DFT results

compound; space group; case; theory; remark; result
SrCo2As2; I4/mmm; +6.75% shear strain between [001] and [110]; PBE; -; "density of states within about 0.2 eV of the Fermi energy 0.681 states/eV per atom; DOS spin polarization near EF 27.91 %; maximum spin magnetic moment on a single atom 0.444 μB"
Ti₂SSe₃; P3m1; -; GFN1-xTB (tight binding); doubtful: it relaxed to a cell whose proportions differ from the given one's by over 8%; density of states within about 0.2 eV of the Fermi energy 0.715 states/eV per atom
CoNiTe₂; P3̄m1; 10 GPa; LDA; -; "density of states within about 0.2 eV of the Fermi energy 0.708 states/eV per atom; ⟨vF⟩ 3.576 10⁵ m/s"
Hg₆PAs; P6̄m2; 1 GPa; revPBE; -; density of states within about 0.2 eV of the Fermi energy 0.461 states/eV per atom
CuPt-ordered Ga₂AsSb; -; under biaxial strain of -1.5% in the (0001) plane; PBEsol; -; "density of states within about 0.2 eV of the Fermi energy 0.025 states/eV per atom; energy difference ΔE with respect to the unstrained lattice 5.116 meV/atom; ⟨σ∥⟩ (tension positive) -2.083 GPa"
TaNb4N5; C2/m; -; PBEsol; -; density of states within about 0.2 eV of the Fermi energy 0.406 states/eV per atom
Si₃GeGa₂; F222; at the lattice parameters of Si₃GeTa₂; r2SCAN; -; density of states within about 0.2 eV of the Fermi energy 0.412 states/eV per atom
TaVRe; Imma; +2% uniaxial strain along [001]; r2SCAN; -; density of states within about 0.2 eV of the Fermi energy 0.804 states/eV per atom
HfLiGe; I4/mmm; -; vdW-DF2; -; density of states within about 0.2 eV of the Fermi energy 0.357 states/eV per atom
SnAsGe₂; Pmm2; -; PBE; -; "density of states within about 0.2 eV of the Fermi energy 0.378 states/eV per atom; ⟨vF⟩ 9.929 10⁵ m/s"
La3Ni2B2N3; I4/mmm; -; LDA; -; density of states within about 0.2 eV of the Fermi energy 0.373 states/eV per atom
TaNbC; P2/m; under biaxial strain of +0.5% in the (001) plane; PBEsol; -; "density of states within about 0.2 eV of the Fermi energy 0.310 states/eV per atom; energy difference ΔE with respect to the unstrained lattice 0.857 meV/atom; ⟨σ∥⟩ (tension positive) 2.388 GPa"